Relaxed structures from a DFT study of S on N's site at the threading edge (a-type) dislocation in AlN (P63mc)

They can include metastable forms and reference structures, such as a clean host or a free molecule. Learned potentials proposed many of the starting structures, and made any amorphous part.

The defect in the dipole's cell (Al340N339S, charge +1), relaxed in r2SCAN:
680
Lattice="26.4386 0 -0.0002 1.6211 26.9622 -0.0001 0 0 9.9566" pbc="T T T"
Al 4.448 16.869 0.008
Al 10.5 16.972 0.006
Al 20.935 19.044 -0.001
Al 23.443 19.024 0.001
Al 2.796 19.519 0.002
Al 12.085 19.647 0
Al 20.38 21.894 0.013
Al 23.933 21.867 0.007
Al 7.373 22.336 0.003
N 8.982 9.053 1.821
N 22.188 16.234 1.838
N 7.463 16.946 1.824
N 5.85 19.656 1.827
N 9.013 19.7 1.828
N 18.92 0.211 1.897
N 22.185 0.184 1.896
N 15.627 0.346 1.898
N 25.475 0.267 1.896
N 2.365 0.421 1.897
N 12.305 0.541 1.899
N 5.696 0.586 1.899
N 8.999 0.648 1.901
N 20.568 2.837 1.892
N 23.806 2.849 1.892
N 0.639 2.94 1.894
N 17.325 2.908 1.894
N 3.957 3.1 1.897
N 14.037 3.061 1.897
N 7.323 3.297 1.9
N 10.682 3.277 1.9
N 19.007 5.525 1.89
N 22.189 5.491 1.888
N 25.38 5.534 1.89
N 15.803 5.637 1.895
N 2.167 5.653 1.896
N 12.528 5.84 1.904
N 5.464 5.866 1.904
N 8.982 6.241 1.93
N 20.659 8.193 1.88
N 23.725 8.193 1.88
N 17.614 8.287 1.881
N 26.778 8.29 1.881
N 3.335 8.473 1.879
N 14.625 8.464 1.879
N 11.752 8.732 1.857
N 6.206 8.756 1.856
N 22.191 10.887 1.871
N 19.21 10.956 1.872
N 25.176 10.953 1.873
N 1.68 11.142 1.877
N 16.271 11.142 1.876
N 4.584 11.378 1.873
N 13.368 11.374 1.873
N 7.484 11.616 1.861
N 10.478 11.611 1.859
N 20.716 13.61 1.861
N 23.664 13.604 1.861
N 17.808 13.818 1.872
N 26.576 13.808 1.873
N 3.049 14.043 1.88
N 14.899 14.044 1.876
N 5.98 14.233 1.88
N 11.973 14.243 1.875
N 8.98 14.301 1.879
N 19.332 16.474 1.865
N 25.048 16.455 1.864
N 1.507 16.706 1.879
N 16.435 16.719 1.877
N 4.46 16.894 1.897
N 13.489 16.897 1.88
N 10.485 16.992 1.896
N 20.903 19.134 1.853
N 23.475 19.119 1.852
N 18.077 19.377 1.874
N 26.289 19.354 1.873
N 2.821 19.527 1.888
N 15.11 19.544 1.881
N 12.07 19.65 1.89
N 23.927 21.838 1.905
N 20.402 21.858 1.905
N 17.039 22.09 1.898
N 27.308 22.052 1.898
N 4.139 22.219 1.899
N 13.791 22.25 1.895
N 7.374 22.302 1.908
N 10.587 22.328 1.898
N 22.168 24.476 1.902
N 25.489 24.546 1.901
N 18.848 24.591 1.902
N 2.388 24.723 1.897
N 15.522 24.793 1.898
N 5.703 24.874 1.898
N 12.242 24.934 1.896
N 8.977 24.956 1.898
Al 7.443 18.772 2.086
Al 22.183 20.663 2.371
Al 25.704 21.086 2.449
Al 18.934 2.019 2.473
Al 22.186 1.991 2.473
Al 25.455 2.069 2.474
Al 2.325 2.219 2.474
Al 15.657 2.153 2.474
Al 5.667 2.395 2.474
Al 12.333 2.352 2.475
Al 9 2.468 2.474
Al 20.589 4.635 2.474
Al 23.791 4.646 2.474
Al 0.577 4.735 2.476
Al 17.383 4.706 2.475
Al 3.852 4.891 2.478
Al 14.133 4.857 2.478
Al 7.222 5.094 2.495
Al 10.792 5.069 2.501
Al 19.106 7.321 2.478
Al 22.191 7.285 2.476
Al 25.282 7.328 2.478
Al 1.907 7.444 2.481
Al 16.052 7.431 2.48
Al 4.901 7.63 2.483
Al 13.064 7.611 2.483
Al 7.72 7.93 2.491
Al 10.231 7.911 2.488
Al 20.681 9.981 2.475
Al 23.701 9.981 2.475
Al 17.687 10.08 2.477
Al 26.701 10.082 2.478
Al 3.211 10.268 2.478
Al 14.743 10.263 2.476
Al 6.112 10.525 2.475
Al 11.845 10.509 2.473
Al 8.981 10.748 2.473
Al 19.21 12.737 2.473
Al 22.188 12.661 2.472
Al 25.169 12.732 2.474
Al 1.657 12.934 2.477
Al 16.289 12.938 2.474
Al 4.567 13.159 2.476
Al 13.381 13.162 2.476
Al 7.495 13.359 2.482
Al 10.469 13.357 2.478
Al 20.702 15.37 2.469
Al 23.669 15.363 2.47
Al 17.815 15.609 2.472
Al 26.563 15.595 2.474
Al 3.028 15.831 2.483
Al 14.914 15.837 2.476
Al 5.981 16.003 2.474
Al 11.974 16.015 2.484
Al 8.979 16.068 2.475
Al 22.183 17.963 2.451
Al 24.948 18.236 2.465
Al 19.42 18.26 2.465
Al 1.383 18.497 2.475
Al 16.544 18.514 2.475
Al 4.375 18.684 2.474
Al 13.568 18.683 2.476
Al 10.524 18.78 2.474
Al 18.634 21.114 2.451
Al 2.552 21.303 2.468
Al 15.366 21.321 2.468
Al 5.773 21.431 2.466
Al 12.172 21.439 2.474
Al 8.992 21.477 2.468
Al 23.838 23.64 2.464
Al 20.489 23.66 2.464
Al 27.198 23.84 2.47
Al 17.14 23.882 2.47
Al 4.075 24.013 2.471
Al 13.853 24.045 2.473
Al 7.356 24.107 2.478
Al 10.608 24.128 2.472
Al 22.168 26.298 2.47
Al 18.873 26.403 2.471
Al 25.463 26.356 2.471
Al 2.349 26.519 2.473
Al 15.554 26.597 2.472
Al 5.68 26.676 2.473
Al 12.257 26.74 2.473
Al 8.978 26.765 2.473
N 7.689 7.839 4.342
N 10.264 7.824 4.343
N 8.981 10.72 4.332
N 20.689 15.34 4.344
N 23.68 15.334 4.344
N 22.18 17.902 4.308
N 19.416 18.224 4.345
N 24.948 18.197 4.342
S 7.443 18.772 4.335
N 18.933 2.037 4.384
N 22.188 2.01 4.383
N 25.457 2.094 4.383
N 2.328 2.247 4.385
N 15.652 2.175 4.386
N 5.671 2.421 4.39
N 12.325 2.379 4.39
N 8.999 2.491 4.391
N 20.591 4.646 4.378
N 17.386 4.719 4.38
N 23.791 4.66 4.377
N 0.574 4.752 4.38
N 3.847 4.912 4.385
N 14.136 4.875 4.386
N 7.234 5.124 4.393
N 10.768 5.105 4.393
N 19.11 7.318 4.369
N 22.191 7.286 4.369
N 25.277 7.328 4.369
N 1.892 7.436 4.368
N 16.066 7.421 4.368
N 4.868 7.605 4.363
N 13.096 7.584 4.363
N 20.679 9.971 4.363
N 23.703 9.972 4.363
N 17.68 10.064 4.364
N 26.707 10.068 4.365
N 3.214 10.247 4.366
N 14.738 10.242 4.365
N 6.115 10.498 4.356
N 11.843 10.479 4.355
N 22.188 12.646 4.355
N 19.196 12.717 4.358
N 25.183 12.713 4.358
N 1.672 12.915 4.365
N 16.273 12.916 4.364
N 4.571 13.13 4.363
N 13.368 13.142 4.365
N 7.502 13.34 4.361
N 10.471 13.328 4.353
N 17.801 15.585 4.359
N 26.576 15.572 4.36
N 3.04 15.817 4.372
N 14.902 15.818 4.367
N 5.965 15.954 4.371
N 9 16.022 4.371
N 11.964 16.004 4.37
N 1.363 18.478 4.367
N 16.553 18.496 4.368
N 4.334 18.679 4.381
N 13.583 18.671 4.372
N 10.563 18.778 4.381
N 22.184 20.718 4.42
N 18.644 21.12 4.394
N 25.693 21.094 4.395
N 2.542 21.315 4.391
N 15.373 21.328 4.387
N 12.175 21.447 4.387
N 5.747 21.478 4.388
N 9.015 21.522 4.387
N 20.487 23.685 4.39
N 23.839 23.663 4.39
N 17.136 23.904 4.388
N 27.199 23.865 4.387
N 4.07 24.05 4.384
N 7.358 24.123 4.388
N 13.85 24.064 4.386
N 10.612 24.159 4.382
N 22.168 26.317 4.388
N 18.868 26.426 4.388
N 25.465 26.379 4.387
N 2.351 26.552 4.385
N 15.547 26.623 4.388
N 5.684 26.703 4.387
N 8.979 26.787 4.387
N 12.254 26.766 4.387
Al 12.542 5.846 4.939
Al 5.447 5.873 4.938
Al 8.981 6.293 4.86
Al 8.982 8.988 4.942
Al 18.917 0.236 4.962
Al 22.185 0.211 4.962
Al 25.474 0.302 4.962
Al 15.624 0.375 4.961
Al 2.364 0.458 4.962
Al 5.697 0.619 4.961
Al 12.305 0.572 4.961
Al 9.001 0.675 4.96
Al 17.326 2.929 4.96
Al 20.568 2.856 4.961
Al 23.805 2.873 4.96
Al 0.637 2.968 4.96
Al 3.955 3.13 4.958
Al 14.038 3.087 4.958
Al 7.324 3.326 4.952
Al 10.681 3.306 4.952
Al 19.012 5.535 4.959
Al 22.188 5.502 4.96
Al 25.374 5.546 4.959
Al 15.815 5.645 4.955
Al 2.154 5.665 4.955
Al 20.659 8.189 4.962
Al 23.723 8.191 4.962
Al 17.618 8.278 4.963
Al 26.773 8.282 4.963
Al 14.634 8.445 4.963
Al 3.325 8.454 4.964
Al 6.21 8.714 4.957
Al 11.751 8.693 4.956
Al 19.203 10.94 4.964
Al 22.19 10.874 4.964
Al 25.18 10.937 4.964
Al 1.685 11.119 4.965
Al 16.264 11.12 4.963
Al 4.59 11.342 4.967
Al 13.362 11.345 4.963
Al 7.495 11.573 4.966
Al 10.475 11.568 4.964
Al 20.708 13.587 4.963
Al 23.668 13.582 4.964
Al 17.797 13.793 4.962
Al 26.583 13.783 4.964
Al 3.053 14.013 4.968
Al 14.891 14.017 4.965
Al 5.971 14.167 4.971
Al 9.003 14.238 4.969
Al 11.97 14.214 4.968
Al 22.185 16.202 4.958
Al 19.329 16.443 4.96
Al 25.044 16.424 4.961
Al 1.498 16.681 4.969
Al 16.435 16.695 4.965
Al 4.447 16.87 4.975
Al 13.496 16.877 4.971
Al 10.499 16.973 4.974
Al 20.934 19.044 4.978
Al 23.438 19.024 4.979
Al 18.113 19.35 4.973
Al 26.239 19.328 4.974
Al 2.753 19.52 4.973
Al 15.14 19.533 4.973
Al 12.127 19.649 4.972
Al 20.381 21.894 4.992
Al 23.931 21.867 4.986
Al 17.048 22.11 4.97
Al 27.288 22.079 4.972
Al 4.101 22.278 4.969
Al 7.374 22.337 4.972
Al 13.807 22.27 4.97
Al 10.621 22.386 4.968
Al 22.165 24.502 4.964
Al 18.843 24.619 4.965
Al 25.487 24.577 4.965
Al 2.379 24.766 4.966
Al 15.524 24.821 4.965
Al 5.701 24.912 4.966
Al 8.981 24.99 4.965
Al 12.251 24.968 4.965
Al 7.467 16.695 5.088
Al 5.633 19.773 5.088
Al 9.224 19.826 5.085
N 11.752 8.732 6.835
N 6.206 8.756 6.834
N 8.981 9.053 6.799
N 22.191 10.887 6.849
N 7.484 11.617 6.84
N 10.478 11.611 6.838
N 20.716 13.61 6.84
N 23.664 13.604 6.84
N 22.188 16.234 6.816
N 19.332 16.474 6.843
N 25.047 16.455 6.842
N 20.903 19.134 6.832
N 23.475 19.119 6.831
N 18.92 0.211 6.876
N 22.185 0.184 6.875
N 15.627 0.346 6.877
N 25.475 0.267 6.875
N 2.365 0.421 6.875
N 12.305 0.541 6.878
N 5.696 0.585 6.877
N 8.999 0.648 6.878
N 20.568 2.837 6.871
N 23.806 2.849 6.871
N 0.639 2.941 6.873
N 17.325 2.908 6.873
N 3.957 3.1 6.875
N 14.037 3.061 6.876
N 7.323 3.297 6.878
N 10.682 3.277 6.878
N 19.007 5.525 6.868
N 22.189 5.491 6.866
N 25.38 5.534 6.868
N 15.803 5.637 6.874
N 2.167 5.653 6.874
N 12.528 5.84 6.882
N 5.464 5.866 6.883
N 8.982 6.241 6.909
N 20.659 8.193 6.858
N 23.725 8.193 6.858
N 17.614 8.287 6.859
N 26.778 8.289 6.859
N 3.335 8.473 6.857
N 14.625 8.464 6.857
N 19.21 10.956 6.851
N 25.176 10.953 6.851
N 1.681 11.141 6.855
N 16.271 11.142 6.855
N 4.585 11.378 6.852
N 13.368 11.373 6.851
N 17.808 13.818 6.851
N 26.577 13.808 6.852
N 3.049 14.041 6.858
N 14.899 14.044 6.855
N 5.979 14.232 6.853
N 11.972 14.241 6.853
N 8.981 14.3 6.851
N 1.505 16.707 6.858
N 16.435 16.719 6.855
N 4.456 16.889 6.86
N 13.491 16.899 6.859
N 7.463 16.956 6.92
N 10.489 16.988 6.86
N 18.077 19.377 6.853
N 26.289 19.355 6.852
N 2.821 19.526 6.859
N 15.111 19.545 6.861
N 5.861 19.65 6.925
N 12.071 19.649 6.863
N 9.003 19.694 6.925
N 23.927 21.838 6.884
N 20.402 21.858 6.884
N 17.039 22.09 6.877
N 27.309 22.051 6.878
N 4.14 22.219 6.872
N 13.79 22.25 6.874
N 7.374 22.308 6.873
N 10.587 22.329 6.871
N 22.168 24.476 6.88
N 25.489 24.545 6.88
N 18.848 24.591 6.88
N 2.388 24.722 6.876
N 15.522 24.793 6.877
N 5.701 24.874 6.876
N 12.242 24.933 6.876
N 8.979 24.957 6.876
Al 20.702 15.37 7.448
Al 23.669 15.363 7.448
Al 22.183 17.963 7.429
Al 24.948 18.235 7.444
Al 19.42 18.26 7.444
Al 22.183 20.664 7.351
Al 18.634 21.115 7.43
Al 25.704 21.087 7.43
Al 15.366 21.321 7.448
Al 23.838 23.64 7.442
Al 20.489 23.66 7.442
Al 27.198 23.84 7.45
Al 17.14 23.882 7.449
Al 22.168 26.298 7.449
Al 18.873 26.403 7.449
Al 25.463 26.355 7.45
Al 18.934 2.019 7.451
Al 22.186 1.991 7.451
Al 25.455 2.069 7.452
Al 2.325 2.219 7.453
Al 15.657 2.152 7.452
Al 5.667 2.394 7.453
Al 12.332 2.352 7.453
Al 9 2.468 7.453
Al 20.589 4.635 7.453
Al 23.791 4.646 7.453
Al 0.577 4.735 7.454
Al 17.383 4.706 7.454
Al 3.852 4.891 7.457
Al 14.133 4.857 7.457
Al 7.222 5.094 7.474
Al 10.792 5.069 7.48
Al 19.106 7.321 7.456
Al 22.191 7.285 7.455
Al 25.282 7.328 7.456
Al 1.907 7.444 7.459
Al 16.052 7.431 7.459
Al 4.901 7.63 7.462
Al 13.064 7.611 7.461
Al 7.72 7.93 7.47
Al 10.231 7.911 7.467
Al 20.682 9.981 7.454
Al 23.701 9.981 7.454
Al 17.686 10.08 7.455
Al 26.701 10.082 7.456
Al 3.211 10.268 7.457
Al 14.743 10.263 7.455
Al 6.113 10.525 7.455
Al 11.845 10.509 7.453
Al 8.981 10.748 7.453
Al 19.21 12.737 7.452
Al 22.188 12.661 7.45
Al 25.169 12.732 7.453
Al 1.657 12.934 7.455
Al 16.289 12.938 7.453
Al 4.567 13.159 7.46
Al 13.381 13.161 7.454
Al 7.495 13.36 7.463
Al 10.469 13.357 7.462
Al 17.815 15.609 7.451
Al 26.562 15.595 7.453
Al 3.025 15.829 7.458
Al 14.915 15.837 7.455
Al 5.953 15.991 7.485
Al 11.978 16.013 7.46
Al 9.007 16.056 7.484
Al 1.382 18.499 7.458
Al 16.544 18.514 7.455
Al 4.353 18.662 7.479
Al 13.569 18.684 7.46
Al 7.443 18.772 7.467
Al 10.547 18.759 7.479
Al 2.554 21.302 7.451
Al 12.171 21.438 7.456
Al 5.779 21.461 7.476
Al 8.986 21.507 7.476
Al 4.074 24.013 7.455
Al 13.853 24.044 7.453
Al 7.356 24.111 7.454
Al 10.608 24.128 7.457
Al 2.349 26.519 7.452
Al 15.554 26.597 7.451
Al 5.679 26.677 7.452
Al 12.256 26.74 7.452
Al 8.979 26.765 7.452
N 19.11 7.318 9.347
N 22.192 7.286 9.347
N 25.278 7.328 9.347
N 1.893 7.437 9.346
N 16.066 7.421 9.347
N 4.869 7.606 9.341
N 13.094 7.585 9.342
N 7.688 7.841 9.321
N 10.263 7.826 9.321
N 20.679 9.972 9.341
N 23.704 9.973 9.341
N 17.679 10.065 9.342
N 26.708 10.068 9.343
N 14.736 10.243 9.344
N 3.217 10.251 9.345
N 6.117 10.502 9.335
N 11.839 10.484 9.334
N 8.979 10.724 9.31
N 22.188 12.646 9.334
N 19.196 12.717 9.336
N 25.184 12.714 9.336
N 1.676 12.916 9.344
N 16.271 12.917 9.342
N 4.584 13.145 9.346
N 13.364 13.142 9.343
N 10.456 13.344 9.337
N 7.502 13.352 9.338
N 20.69 15.341 9.323
N 23.682 15.335 9.322
N 17.8 15.586 9.338
N 26.578 15.573 9.338
N 14.9 15.819 9.346
N 11.962 16.004 9.348
N 22.183 17.903 9.286
N 19.415 18.224 9.323
N 24.956 18.198 9.322
N 1.384 18.484 9.35
N 16.546 18.497 9.348
N 18.933 2.037 9.362
N 22.188 2.009 9.361
N 25.459 2.092 9.361
N 2.328 2.246 9.363
N 15.652 2.175 9.364
N 5.671 2.42 9.368
N 12.324 2.377 9.369
N 8.999 2.49 9.369
N 20.591 4.646 9.356
N 17.385 4.718 9.358
N 23.791 4.66 9.356
N 0.574 4.752 9.358
N 3.848 4.912 9.363
N 14.135 4.875 9.364
N 7.234 5.125 9.371
N 10.768 5.105 9.371
N 3.042 15.817 9.35
N 5.97 15.989 9.353
N 8.996 16.056 9.351
N 4.365 18.661 9.357
N 13.563 18.676 9.354
N 7.442 18.769 9.39
N 10.533 18.76 9.357
N 22.184 20.718 9.398
N 18.642 21.12 9.373
N 25.697 21.093 9.373
N 2.555 21.308 9.369
N 15.369 21.328 9.366
N 12.165 21.441 9.364
N 5.779 21.457 9.367
N 8.983 21.501 9.365
N 20.487 23.685 9.369
N 23.84 23.663 9.368
N 17.135 23.903 9.366
N 27.203 23.862 9.366
N 4.079 24.03 9.366
N 7.357 24.121 9.367
N 10.604 24.138 9.365
N 13.847 24.06 9.365
N 22.168 26.316 9.367
N 18.868 26.426 9.366
N 25.467 26.378 9.365
N 2.355 26.546 9.364
N 15.546 26.621 9.366
N 5.684 26.701 9.366
N 8.98 26.784 9.366
N 12.251 26.759 9.366
Al 8.981 6.295 9.839
Al 18.917 0.236 9.94
Al 22.186 0.21 9.94
Al 25.477 0.299 9.94
Al 15.623 0.375 9.94
Al 2.365 0.457 9.941
Al 5.697 0.616 9.939
Al 12.303 0.569 9.939
Al 9 0.673 9.938
Al 17.325 2.929 9.938
Al 20.568 2.856 9.939
Al 23.806 2.872 9.939
Al 0.637 2.968 9.938
Al 3.955 3.13 9.936
Al 14.037 3.086 9.936
Al 7.324 3.326 9.93
Al 10.681 3.306 9.93
Al 19.012 5.535 9.937
Al 22.189 5.502 9.938
Al 25.375 5.546 9.937
Al 15.815 5.645 9.934
Al 2.155 5.665 9.933
Al 12.542 5.847 9.917
Al 5.448 5.874 9.916
Al 20.659 8.189 9.941
Al 23.724 8.191 9.94
Al 17.617 8.278 9.941
Al 26.773 8.282 9.941
Al 14.634 8.446 9.942
Al 3.326 8.456 9.943
Al 6.21 8.717 9.935
Al 11.75 8.695 9.934
Al 8.981 8.992 9.92
Al 19.203 10.94 9.942
Al 22.19 10.874 9.942
Al 25.18 10.938 9.943
Al 1.687 11.12 9.943
Al 16.263 11.12 9.942
Al 13.36 11.346 9.942
Al 4.593 11.351 9.944
Al 7.494 11.584 9.943
Al 10.469 11.578 9.942
Al 20.708 13.587 9.942
Al 23.669 13.582 9.942
Al 17.796 13.793 9.94
Al 26.586 13.784 9.942
Al 3.057 14.015 9.947
Al 14.888 14.018 9.943
Al 11.966 14.216 9.947
Al 22.186 16.202 9.937
Al 19.329 16.443 9.939
Al 25.047 16.424 9.94
Al 1.502 16.683 9.947
Al 16.434 16.695 9.944
Al 7.465 16.929 9.901
Al 13.492 16.879 9.949
Al 5.838 19.66 9.898
Al 9.021 19.705 9.897
Al 17.045 22.109 9.948
Al 27.298 22.075 9.948
Al 13.798 22.265 9.947
Al 22.166 24.502 9.943
Al 18.842 24.618 9.943
Al 25.49 24.575 9.943
Al 2.386 24.756 9.944
Al 15.521 24.818 9.943
Al 5.702 24.907 9.945
Al 8.981 24.985 9.944
Al 12.244 24.957 9.943
Al 5.987 14.203 9.955
Al 8.984 14.275 9.954
Al 18.11 19.349 9.951
Al 26.251 19.329 9.952
Al 15.129 19.534 9.951
Al 4.128 22.244 9.953
Al 10.595 22.349 9.952
